## Ta68CsS8 [Cmmm]
r²SCAN results
ρ: 14.09 g cm⁻³
formation energy with respect to competing phases: 23 meV atom⁻¹
cohesive energy: 7.57 eV per atom
density of states at the Fermi level: 0.96 per eV per atom